Task: estimate the HSE06 result for an O vacancy with added N near the interface of monoclinic HfO2(001) on amorphous SiO2 (2.5 Å into the monoclinic HfO2 from interface 1) (remark: one site in one model; this method missed its lab check).
Answer: transition level above valence band of monoclinic HfO2 (+2/-1) 1.73 eV